Simulation summary

Within DD-r²SCANH with spin-orbit coupling, trigonal NaBiZn₂Te₄ (P-3m1) is found to have an excess of the least direct gap over the band gap by DD-r2SCANH of 0.04 eV.
trigonal Sr₂H₂S₃ (P-3m1) was studied in a calculation of effective masses (r²SCAN on HSE06+D3's structure, without spin-orbit coupling), where its hole mass in the lightest direction equals 1.11 mₑ, its hole mass in the heaviest direction equals 2.34 mₑ, its holes' distance to the next band at their edge equals 0.00 eV, its electrons' least distance to the next band, among the states near their edge equals 2.15 eV and its holes' least distance to the next band, among the states near their edge equals 0.00 eV.
cubic Li₂CdGe (F-43m) was studied in r2SCAN meta-GGA, where its formation energy equals -0.32 eV per atom.
Mg3P2 (P-3m1) was studied in DD-r²SCANH, where its excess of the least direct gap over the band gap by DD-r2SCANH equals 0.90 eV.